DFT results

## ScWN3(001) in P2_1/m, No. 11, 15.0-Å-thick slab
PBEsol results
ionisation energy: 5.40 eV

## Cs2BaI4(010) in C2/m, No. 12, 7.6-Å-thick slab
HISS results
ionisation energy: 6.16 eV

## LuScS2Br2 in Pmm2, No. 25, free-standing 2D crystal, 1-layer slab
HSE06+BSE results
remark: doubtful
binding energy E_b of the lowest-energy direct exciton: 0.904 eV
photon energy of the first optically allowed exciton resonance: 2.482 eV

## ScInN2 in Pmc21
PET-OMAD-S (machine-learned potential) results
B_0: 136 GPa